Compound & Space group & Method & Bulk modulus [GPa] \\
\hline
BaSrCaF$_6$ & Imm2, No. 44 & SevenNet-0 (machine-learned potential) & 61 \\
ZnIn$_3$SbTe$_4$ & P1, No. 1 & PET-OMat-S+D3(BJ) (machine-learned potential) & 28 \\